Computed values

Calculations on a two-dimensional structure of Si2Te2I in P-1 (1 layer) with HSE12 yield a calculated band gap of 2.41 eV.
Calculations on a (100) slab of CaYSe2F in P4/nmm (4.0 Å film) with HSE06 yield a calculated band gap of 2.54 eV.
With HSE06, we obtain for Be2Ge2PSbAs2 in C2 a calculated band gap of 0.97 eV.
With HSE06, we obtain for a (110) slab of Nb2VW in Fm-3m (9.0 Å film) a calculated band gap of 0.00 eV.
With HSE06, we obtain for a (0001) slab of FeCo4 in P-3m1 (20.2 Å film) a calculated band gap of 0.00 eV.
Calculations on a (100) slab of RbAgO2 in C2/c (9.8 Å film) with HISS yield a calculated band gap of 2.78 eV.
With HISS, we obtain for In5AsSb4 in Imm2 a calculated band gap of 0.44 eV.
Calculations on a (010) slab of HgZn2Te3 in Imm2 (6.6 Å film) with HISS+SOC yield a calculated band gap of 2.22 eV.
Calculations on In3AlP2SbAs in Cm with GW (G0W0@PBE) yield a calculated band gap of 0.61 eV.
With r2SCAN+D3(BJ), we obtain for ScZr5N6 in C2/m a calculated band gap of 0.00 eV.
Calculations on the (100) surface of ScCuOS in P4/nmm (14.4 Å film) with HSE06 (remark: doubtful: the cells may differ in a second way, such as a distortion that only some of them made, so their differences needn't come from the stated change) yield a calculated band gap of 2.67 eV.
With PBE0-1/3, we obtain for NaLiMnI2Br2 in C2 a calculated band gap of 5.85 eV.